When ScH2F in P4/mmm is calculated with PET-MAD-S 1.6 (machine-learned potential), the lowest optical phonon at the zone centre (negative if imaginary) is -185.0 cm⁻¹. We ran MACE-MPA-0 (machine-learned potential) on Ag3In4 in I4/mmm and found that its lowest optical phonon at the zone centre (negative if imaginary) is 15.02 cm⁻¹. We ran BLYP on HfTi3 in P4/mmm (+6.75% shear strain between [110] and [001]) and found that its lowest optical phonon at the zone centre (negative if imaginary) is 84.58 cm⁻¹. We ran SevenNet-0 (machine-learned potential) on Be3ZnO3Se in Pm and found that its lowest optical phonon at the zone centre (negative if imaginary) is 80.18 cm⁻¹. We ran MACE-MPA-0 (machine-learned potential) on Ta5Hf3C8 in R-3m and found that its lowest optical phonon at the zone centre (negative if imaginary) is 61.01 cm⁻¹. When SrHfCO in P3m1 is calculated with MACE-MPA-0 (machine-learned potential), the lowest optical phonon at the zone centre (negative if imaginary) is 90.87 cm⁻¹. When wurtzite ZnO in P63mc (+2% uniaxial strain along [1-100], other dimensions held) is calculated with DFT (LDA), the lowest optical phonon at the zone centre (negative if imaginary) is 92.59 cm⁻¹. When SnSi3 in R3m is calculated with DFT-PBE, the lowest optical phonon at the zone centre (negative if imaginary) is 76.72 cm⁻¹. When Pb6ZnTe7 in R-3m is calculated with GFN1-xTB (tight binding), the lowest optical phonon at the zone centre (negative if imaginary) is 32.58 cm⁻¹. When InGaSe2 in P-6m2 is calculated with revPBE+D3(BJ), the lowest optical phonon at the zone centre (negative if imaginary) is 19.25 cm⁻¹. We ran SevenNet-l3i5+D3(BJ) (machine-learned potential) on Cd2SSe in R3m ((0001)-plane biaxial strain: -3%) and found that its lowest optical phonon at the zone centre (negative if imaginary) is 25.08 cm⁻¹. When Pt3CoAl4 in R3 is calculated with PET-OMat-S (machine-learned potential), the lowest optical phonon at the zone centre (negative if imaginary) is 92.75 cm⁻¹. When GaAlN2 in P3m1 is calculated with PET-MAD-S 1.6 (machine-learned potential), the lowest optical phonon at the zone centre (negative if imaginary) is 190.6 cm⁻¹. We ran DFT (LDA) on beta-gallium(II) selenide in P6_3/mmc and found that its lowest optical phonon at the zone centre (negative if imaginary) is 22.06 cm⁻¹. We ran CHGNet 0.3.0 (machine-learned potential) on La2FeBiO6 in R-3 (remark: not the ground state) and found that its lowest optical phonon at the zone centre (negative if imaginary) is -32.25 cm⁻¹. We ran PBE+D3(BJ) on cubic perovskite BiAlO3 and found that its lowest optical phonon at the zone centre (negative if imaginary) is -159.4 cm⁻¹, its mean electronic relative permittivity is 7.996, its long-wavelength refractive index (mean over directions) is 2.828 and its birefringence (extraordinary less ordinary index) is 0.000. When Li5ClBr4 in I4/mmm is calculated with PBEsol+D3, the lowest optical phonon at the zone centre (negative if imaginary) is 54.25 cm⁻¹. We ran DFT-r2SCAN on BaAlGe in P-6m2 and found that its lowest optical phonon at the zone centre (negative if imaginary) is 51.49 cm⁻¹. When WSiGe in P3_212 (+1.5% axial strain in the [0001] direction) is calculated with MACE-MPA-0 (machine-learned potential), the lowest optical phonon at the zone centre (negative if imaginary) is 102.4 cm⁻¹. We ran DFT-PBE on barium yttrium tantalate (Ba2YTaO6) in Fm-3m and found that its lowest optical phonon at the zone centre (negative if imaginary) is -86.21 cm⁻¹, its mean electronic relative permittivity is 4.607, its long-wavelength refractive index (mean over directions) is 2.146 and its birefringence (extraordinary less ordinary index) is 0.000. When SiGe2C in P-4m2 (+1.5% axial strain in the [100] direction) is calculated with GFN1-xTB (tight binding), the lowest optical phonon at the zone centre (negative if imaginary) is 84.92 cm⁻¹. When anti-CdCl2-type cesium monoxide is calculated with PET-MAD-S 1.6 (machine-learned potential) (remark: doubtful: it relaxed to a cell whose proportions differ from the given one's by over 8%), the lowest optical phonon at the zone centre (negative if imaginary) is 54.04 cm⁻¹. We ran PET-OMAD-S (machine-learned potential) on α-Sn in Fd-3m (-1.6% uniaxial strain along [001]) and found that its lowest optical phonon at the zone centre (negative if imaginary) is 182.9 cm⁻¹. When FeCoPt in I4mm is calculated with MACE-MPA-0 (machine-learned potential), the lowest optical phonon at the zone centre (negative if imaginary) is 114.8 cm⁻¹. When WMoSe4 in P-6m2 is calculated with LDA+SOC, the lowest optical phonon at the zone centre (negative if imaginary) is 26.78 cm⁻¹. We ran SevenNet-l3i5 (machine-learned potential) on HfZr in P-6m2 and found that its lowest optical phonon at the zone centre (negative if imaginary) is 64.38 cm⁻¹. We ran MACE-MPA-0 (machine-learned potential) on V6RuGe in Pm-3 and found that its lowest optical phonon at the zone centre (negative if imaginary) is 116.1 cm⁻¹. When In2AlNSb2 in Cm is calculated with SevenNet-0 (machine-learned potential) (remark: doubtful: it relaxed to a cell whose proportions differ from the given one's by over 8%), the lowest optical phonon at the zone centre (negative if imaginary) is 34.39 cm⁻¹. We ran PBE+D3(BJ) on Ga2PAs in P3m1 and found that its lowest optical phonon at the zone centre (negative if imaginary) is 61.33 cm⁻¹. We ran PBE+D3+SOC on t-tellurium ((0001)-plane biaxial strain: -1%) and found that its lowest optical phonon at the zone centre (negative if imaginary) is 73.48 cm⁻¹. When HgZnSiSe4 in I-4 is calculated with DFT-PBE, the lowest optical phonon at the zone centre (negative if imaginary) is 44.00 cm⁻¹. We ran SevenNet-l3i5 (machine-learned potential) on YTaO4 in P-4m2 and found that its lowest optical phonon at the zone centre (negative if imaginary) is -171.9 cm⁻¹.